Simulation summary

compound; space group; case; method; calculated smallest direct gap [eV]
orthorhombic Zn4SSe2Te; Amm2; -; HSE06@PBE; 1.675
GaAlSb2; Cm; +1.5% uniaxial strain along [010]; HSE06@PBE; 1.012
tetragonal Ti2CO2; I-4m2; uniaxial strain ε = +3% along [100]; PBEsol+U; 0.915
tetragonal YSi2TaO8; I-4m2; uniaxial strain ε = -2% along [100]; HSE06@PBE; 5.604
tetragonal ordered Si0.25Ge0.75; P-4m2; (001) plane strained biaxially by -1%; GLLB-SC; 0.901
YSc4InN6; Cm; +2% biaxial strain in the (100) plane, other dimensions held; PBEsol; 0.516
HfSiC2; P3m1; -; HSE03; 1.264
tetragonal KAlHf2O6; P4/mmm; at the lattice parameters of KScHf2O6; PBE; 0.570